Computed values

formula, space group, functional, result
Sr₁₀CoFe₄Mo₅O₃₀, P1̄, r2SCAN+U, formation enthalpy -2.5 eV/atom
NiCo3Sn6Te6, R-3, r2SCAN meta-GGA, cell volume per atom 24 A^3/atom